{"formula": "bare TiN(100)", "case": "Mo(CO)6 adsorbed on a full inhibitor layer of diethyl sulfide (bound by Et2S → C2H5S* + C2H5*; 2.2 per nm²), less one molecule per cell,, 1.78 nm² cell", "xc": "r²SCAN+rVV10", "remark": "the inhibitors move aside, over an unknown barrier", "d(O_ads–Ti_surf), shortest [Å]": 2.11, "d(C_ads–Ti_surf), shortest [Å]": 2.21, "vertical position of the precursor's Mo atom relative to the topmost non-hydrogen atom of the unperturbed layer, positive above [Å]": 0.3, "adsorbate net charge from Bader analysis [e]": -1.07}